ordered Zn0.25Cd0.75O (Pm-3m); MACE-MPA-0 (machine-learned potential) (remark: doubtful: the cell and its end members may not have kept one structure); energy relative to the composition-weighted average of CdO and ZnO in their Fm-3m forms 66.47 meV/atom